Simulation summary

## a free-standing (110) film of 8 cation layers cut from polar orthorhombic (Pca21) ZrO2, polar axis c, with 1 × (O added as a peroxide) on each face per 37 Å² cell
HSE06 on r²SCAN+rVV10 geometries results
remark: not checked against measurements; the k-mesh can miss a band edge
ionisation energy (mean of both faces): 6.94 eV
electron affinity (mean of both faces): 2.05 eV
calculated band gap (counting any surface states): 4.89 eV

## a free-standing (111) film of 5 cation layers cut from monoclinic (P21/c) HfO2, with 1 × (O added as a peroxide) on each face per 49 Å² cell
one-shot HSE06 on r²SCAN+rVV10 orbitals and geometries results
remark: not checked against measurements; the k-mesh can miss a band edge
ionisation energy (mean of both faces): 7.59 eV
electron affinity (mean of both faces): 2.40 eV
calculated band gap (counting any surface states): 5.19 eV